DFT results

| Crystal | Space group | System | Theory | Surface energy [J/m2] |
|---|---|---|---|---|
| GdRu$_2$Ge$_2$ | I4/mmm, tetragonal | (1 0 1) surface, outermost layer Ge, subsurface Ru | r2SCAN | 1.95 |